Simulation summary

Calculations on PAsO4 [Pnma] (-3% biaxial strain in the (100) plane) with LDA yield an electron effective mass of 1.21 m₀.

Calculations on CdZnIn4O8 [F-43m, #216] with optB88-vdW yield an electron effective mass of 0.15 m₀.

With r2SCAN, we obtain for CaCl2-type calcium bromide (+2.4% (100) biaxial strain) an electron effective mass of 0.80 m₀.

With PBEsol, we obtain for ordered AlP0.75As0.25 [I-42m, #121] an electron effective mass of 0.30 m₀.